According to r2SCAN+D3(BJ), Ti4SSe7 in P3m1 has a density of 4.948 g/cm³, an average nearest-neighbor distance of 2.544 Å, a lattice constant a of 3.465 Å, a c-axis lattice parameter of 25.05 Å and an avg. NN distance at the Ti site (6 neighbors) of 2.551 Å.
According to PBEsol, GdScTe2 in R-3m, rhombohedral has a density of 7.108 g/cm³, an average nearest-neighbor distance of 2.955 Å, a lattice constant a of 4.229 Å, a c-axis lattice parameter of 20.70 Å and an avg. NN distance at the Gd site (6 neighbors) of 3.064 Å.